Calculations on CdSn5Te5S (Cm) with SevenNet-l3i5 (machine-learned potential) yield an E_form of -0.31 eV per atom.
Calculations on Cu substituting for Cd (site 4 of 5) in Cd5HgSe6 (Cm) (1 in 15) with r²SCAN (remark: doubtful) yield a net spin magnetic moment per cell of 0.284 Bohr magnetons and a maximum spin magnetic moment on a single atom of 0.107 Bohr magnetons.
Calculations on a (001) film of NbGe (about 10 Å thick, with Ti for the outermost Nb) with r²SCAN yield a mean density of states in a window of roughly ±0.2 eV centred on E_F of 0.574 states/eV per atom.
Calculations on Nb2NiS4 (P-1) with HSE06 yield a mean density of states in a window of roughly ±0.4 eV centred on E_F of 0.445 states/eV per atom.